Computed values

α-quartz SiO2 [P3221], S on O's site next to a vacancy of O, net spin 0 μB at charge 0 and 1 μB at charge -1
functional: DD-r2SCAN
remark: the same atoms are lower as another defect
E(−1/0) - E_VBM: 9.40 eV
E_CBM - E(−1/0): 1.18 eV

α-Ga2O3, substitutional boron on the gallium site (BGa)
functional: r2SCAN with HSE06 band edges
remark: an unsure finite-size correction; the carriers may be the host's own; a charge may not be stable; the host's gap may be too narrow; the carriers probably lie mostly on the host's atoms
E(+3/+4) - E_VBM: 0.36 eV
E_CBM - E(+3/+4): 4.27 eV

diamond cubic Si, magnesium at an interstitial site (Mg_i), net spin moment: 0 μB for charge +2, 1 μB for charge +1
functional: r2SCAN
remark: depends on the cell's size; this method missed its lab check
E(+1/+2) - E_VBM: 0.56 eV
E_CBM - E(+1/+2): 0.22 eV
observed: Si (Fd-3m): defect level below the conduction band 107.5 meV (for Mg, double donor, interstitial, neutral Mg0), defect level below the conduction band 107 meV (for Mg, interstitial double donor, neutral Mg0, approximate)

free-standing 2H-MoSe2 monolayer with H at the Se site
functional: r2SCAN+rVV10
remark: such values missed their lab check
E(0/+1) - E_VBM: 0.34 eV
E_CBM - E(0/+1): 1.23 eV
Fermi-level position of the +1/0 charge-state transition, with the vacuum level as zero: -5.24 eV
E(−1/0) - E_VBM: 1.21 eV
E_CBM - E(−1/0): 0.36 eV
Fermi-level position of the 0/-1 charge-state transition, with the vacuum level as zero: -4.37 eV

polar orthorhombic ZrO2, arsenic at an interstitial site (As_i)
functional: DD-RSH-CAM
remark: a lower state may be missing; the guest may have taken a host atom's site; this method missed its lab check
E(−3/+1) - E_VBM: 4.34 eV
E_CBM - E(−3/+1): 2.13 eV

bixbyite In2O3, fluorine–fluorine complex (F_O–F_i), global-minimum configuration found for each charge state
functional: HSEsol
remark: not checked against measurements
E(0/+1) - E_VBM: 0.26 eV
pressure coefficient of the (+1/0) charge transition level with respect to the valence band edge: -10 meV/GPa
pressure derivative of the (+1/0) level depth below the conduction-band minimum: 45 meV/GPa

alpha-Al2O3, substitutional arsenic on the aluminum site (AsAl), global-minimum configuration found for each charge state
functional: r2SCAN
remark: not checked against measurements
E(−1/0) - E_VBM: 5.23 eV
pressure coefficient of the (0/-1) charge transition level with respect to the valence band edge: 22 meV/GPa
pressure derivative of the (0/-1) level depth below the conduction-band minimum: 28 meV/GPa

rhombohedral YOF [R-3m], substitutional gadolinium on the yttrium site (GdY)
functional: HSE06
remark: the carriers may be the host's own; a charge may not be stable; the host's gap may be too narrow; 4f levels left out
E(−1/0) - E_VBM: 6.26 eV
E_CBM - E(−1/0): 0.37 eV